DFT results

Calculations on the reaction F* + SiMe3(NMe2) → NMe2* + SiMe3F (SiMe3(NMe2) = (dimethylamino)trimethylsilane) on amorphous HfO2 with 6.7 F per nm² (1.19 nm² cell) with rev-vdW-DF2//r2SCAN+rVV10 (remark: r2SCAN+rVV10 missed its lab check on barriers; one patch of a glass that a learned potential made; the slab has a lower form) yield an activation barrier from the adsorbed state of 1.52 eV and a TS energy relative to separated reactants of 0.24 eV.

With DFT (r2SCAN), we obtain for a complex of a vacancy on the O sublattice and a C substitutional on O in ordered Hf0.5Zr0.5O2 (Pc) (alloy with ordered site occupancies, energetically preferred defect structure taken separately for each charge) (remark: not checked against measurements) a minimum principal component of the elastic dipole tensor for q = 0 (positive = expansive) of -5.2 eV, an intermediate eigenvalue of the elastic dipole tensor in charge state 0 (positive for lattice expansion) of 8.6 eV and a largest principal value of the elastic dipole tensor in charge state 0 (positive for lattice expansion) of 14.4 eV.

Calculations on aqueous Ge(OH)3-OH (before any attack on the bond shown by the dash) with B3LYP-D4/C-PCM yield a distance between the central Ge and the leaving O of 1.774 angstrom.

With RPBE//rev-vdW-DF2, we obtain for Al(C2H5)Cp adsorbed on Al/Ir-terminated IrAl(110) (remark: the same calculation in rev-vdW-DF2 missed its lab check) a formation energy, ΔE_form, using solid Al, CH4 gas and H2 gas as references of 6.38 eV.

Calculations on a surface Ir atom (bonded to 9 Ir, and to Cl of the adsorbate; level with the adsorbate-free surface's top heavy atom; one of 4 alike) beside reacted Si2Cl6 (split into Cl2Si (on Ir), Cl3Si (on Ir) and Cl (on Ir)) on pristine iridium (111) substrate (surface concentration Γ = 0.98 nm⁻²) with RPBE ΔSCF on r2SCAN+rVV10 geometries (remark: its lab check passed, but had no case like this; other products may be lower) yield an Ir 4f7/2 core-level binding energy relative to E_F (calibrated against one experimental peak) of 60.50 eV and an Ir 4f7/2 chemical shift referenced to the substrate's own Ir 4f7/2 line of -0.31 eV.

With HSE06 on r2SCAN geometries, we obtain for an O atom (bonded to 2 In, 1 Ga and 1 Zn; 2.87 Å from the defect) at interstitial H (charge +1; as a hydroxyl; nearest metals Zn at 2.2 Å, In at 2.6 Å, Ga at 2.7 Å, In at 2.8 Å and Ga at 2.9 Å) in amorphous InGaZnO4 (remark: such values missed their lab check; a learned potential made the glass) a ¹⁷O quadrupole coupling C_Q (eQV_zz/h) of -1.83 MHz.

Calculations on a freestanding (100)-oriented ZrO2 thin film 6 cation layers thick, cut from the ferroelectric orthorhombic Pca2_1 phase (polar axis along c, 2 H2O adsorbed on each surface per 26 Å² cell) with HSE06 on r2SCAN+rVV10 geometries (remark: not checked against measurements; sensitive to the arrangement of H; the k-mesh can miss a band edge) yield a mean electron affinity χ of the two faces, referenced to the bulk conduction band minimum of 1.52 eV.

With ωB97X-D3(BJ), we obtain for gaseous Ta(NtBu)(NEt2)3 (name: (tert-butylimido)tris(diethylamido)tantalum (TBTDET)) a stockholder (Hirshfeld) charge on Ta of 0.66 e, a net Hirshfeld charge on the t-butylimido ligand of -0.29 e, a least positive Hirshfeld charge on one diethylamido ligand of -0.13 e and a most positive Hirshfeld charge on one diethylamido ligand of -0.11 e.

Calculations on a Ga atom (neighbours O at 1.85, 1.85 and 1.86 Å; nearest metal Zn at 3.06 Å; 1.83 Å from the defect) with the most spin in its sphere at an O vacancy (charge +1; the missing O was bonded to 1 In, 2 Ga and 1 Zn; nearest metals Ga at 1.8 Å, In at 2.4 Å, Ga at 2.4 Å, Zn at 2.4 Å and Ga at 3.5 Å) in amorphous mixed oxide of indium, gallium and zinc in the atomic proportions 1:2:1 with DFT (r2SCAN) (remark: a learned potential made the glass; this form is never the stable one in HSE06) yield a local s spin magnetization inside the PAW sphere of 0.107 electrons, a p-orbital spin population in the atom's PAW sphere of 0.109 electrons and a d spin density integrated over the atom's PAW sphere of 0.006 electrons.

With RPBE//rev-vdW-DF2, we obtain for the elementary step Pt(CH3)(CO)* → Pt(CH3)* + CO* on Si-terminated PtSi(011) (b < a < c setting) (remark: a pose with a barely broken bond is lower) a reaction barrier measured from the adsorbed reactant of 1.10 eV.

With DD-r2SCAN, we obtain for a W substitutional on Ga in β-Ga2O3 (C2/m) (most stable geometry for each charge state) (remark: not checked against measurements) a relaxation volume at charge +2, Fermi level at the top of the valence band of 5.0 Å³ and a relaxation volume for q = +2, E_F at the CBM of 19.4 Å³.

With DFT (r2SCAN), we obtain for the O self-interstitial in ZnO (defect charge of 0) (remark: such values missed their lab check) an initial-state O 1s core-level binding energy shift relative to the pristine crystal for an atom 0.0 Å from the defect center of 0.96 eV, an initial-state O 1s core-level binding energy shift relative to the pristine crystal for an atom 1.5 Å from the defect center of 0.89 eV, an O 1s core-electron binding energy shift ΔCEBE referenced to defect-free bulk (initial-state model, mean of 2 atoms at a distance of 2.8 Å from the defect centre) of -0.14 eV, an O 1s core-electron binding energy shift ΔCEBE referenced to defect-free bulk (initial-state model, mean of 2 atoms at a distance of 3.0 Å from the defect centre) of -0.02 eV, an initial-state O 1s core-level binding energy shift relative to the pristine crystal for an atom 3.1 Å from the defect center of 0.08 eV and an O 1s core-electron binding energy shift ΔCEBE referenced to defect-free bulk (initial-state model, mean of 2 atoms at a distance of 3.3 Å from the defect centre) of 0.13 eV.

Calculations on C trapped at a vacancy of Ti in TiAl (P4/mmm) (C with 2 Al and 3 Ti neighbors) with r2SCAN+rVV10 on rescaled r2SCAN geometries (remark: not checked against measurements; run without spin, though r2SCAN would give the crystal moments; a site further from the vacancy may bind it more) yield a vacancy trapping energy of interstitial carbon neglecting zero-point energy (positive when trapping is favorable) of -0.38 eV and a C–vacancy binding energy (relative to interstitial C, positive for attraction, with r2SCAN ZPE correction) of -0.37 eV.

Calculations on the reaction Si(SiCl3)(g) + e⁻ → Si⁺(g) + SiCl3⁻(g) + e⁻ with CCSD(T)//ωB97X-D3(BJ) (remark: not checked against measurements) yield a 0 K thermochemical threshold energy of 7.89 eV.

Calculations on the attack of HF(aq) that breaks the Si–N bond of Si(NH2)(OH)2-NH2 (a cluster representing silicon nitride) (plus 3 explicit H2O, etchant conc. 1 M, proceeding associatively on a path other than the lowest found) with ωB97M-V/C-PCM//B3LYP-D4 (remark: this method missed its lab check; ωB97M-V's Si-N barriers are far below those from measured etch rates) yield a Δ‡G at 25 °C (greatest increase from the reactants or any preceding local minimum) of 33.2 kJ/mol.

Calculations on the cleavage of the Si–Ge bond by HF in water for the SiHF2-GeH3 cluster model of SiGe (extra explicit waters: 3, etchant: 1 M, mechanism: associative) with PBE0-D3(BJ)/SMD//B3LYP-D4 (remark: this method missed its lab check) yield a complexation free energy at 25 °C (reactant complex minus separated reactants) of 30.7 kJ/mol, a Gibbs free energy of the first intermediate (adduct) relative to the separated reactants at 25 °C of 18.9 kJ/mol, a Gibbs energy of the Si–Ge cleavage transition state (TS2) at 25 °C measured from the reactants at infinite separation of 67.0 kJ/mol, a Gibbs energy of the 2nd intermediate with respect to the infinitely separated reactants at 25 °C (bond ruptured, new group attached to the centre) of 51.4 kJ/mol, a relative free energy of TS3 (2 H transfers, 25 °C, isolated reactants = 0) of 58.5 kJ/mol and a G(product complex) − G(separated reactants) at 25 °C of -66.5 kJ/mol.